Computed values

Q: What does r2SCAN+D3(BJ) give for neutral V_Se (site 8 of 8) in ordered Zr0.5Ti0.5SnSe4 (#156) (48-atom cell) (remark: doubtful: the moment doesn't fit the electron count, so bands are partly filled on this k-mesh)?
A: The total spin magnetic moment of the cell is 1.351 μB and the largest on-site spin moment is 0.194 μB.

Q: What does r2SCAN+D3(BJ)-ATM give for Ba_K in cubic perovskite VKF3 (1 in 8) (remark: not the ground state)?
A: The total spin magnetic moment of the cell is 24.93 μB and the largest on-site spin moment is 2.466 μB.

Task: estimate the MS-PBEl result for Fe_Si in chalcopyrite MgSiAs2 (1 in 8).
Answer: total spin magnetic moment of the cell 4 μB and largest on-site spin moment 3.236 μB

Q: What does HLE17 give for In_Si in SnCdSiO5 (#15) (1 in 4)?
A: The total spin magnetic moment of the cell is 0.997 μB and the largest on-site spin moment is 0.259 μB.

Q: What does r2SCAN+D3(BJ) give for P substituting for Se in NbSeI3 (C2/c) (1 in 8)?
A: The total spin magnetic moment of the cell is 1 μB and the largest on-site spin moment is 0.343 μB.

Q: What does TASK give for neutral V_O (site 5 of 5) in H4MnPO5F (#2) (24-atom cell)?
A: The total spin magnetic moment of the cell is 10 μB and the largest on-site spin moment is 4.676 μB.

Task: estimate the WC result for Sb_V in VCs2Br6 (#225) (1 in 4).
Answer: total spin magnetic moment of the cell 4 μB and largest on-site spin moment 1.387 μB

Task: estimate the r2SCAN result for neutral V_Fe in Fe2TiBa3O9 (#164) (30-atom cell).
Answer: total spin magnetic moment of the cell 10 μB and largest on-site spin moment 2.524 μB

Task: estimate the r2SCAN+rVV10 result for neutral O_i in NiScNO (#47) (32-atom cell).
Answer: total spin magnetic moment of the cell 0.000 μB and largest on-site spin moment 1.524 μB

Task: estimate the HISS result for O substituting for S (site 2 of 3) in Cr5S8 (C2/m) (1 in 16) (remark: not the ground state).
Answer: total spin magnetic moment of the cell 28 μB and largest on-site spin moment 3.027 μB

Q: What does MS-PBEl give for Si_N in Zr2N2Se (#194) (1 in 16) (remark: doubtful: the moment doesn't fit the electron count, so bands are partly filled on this k-mesh)?
A: The total spin magnetic moment of the cell is 0.780 μB and the largest on-site spin moment is 0.116 μB.

Task: estimate the r2SCAN+rVV10 result for V substituting for Bi (next to 3 S) in Bi3Te2S (P-3m1) (1 in 18) (remark: doubtful: the moment doesn't fit the electron count, so bands are partly filled on this k-mesh).
Answer: total spin magnetic moment of the cell 2.222 μB and largest on-site spin moment 1.996 μB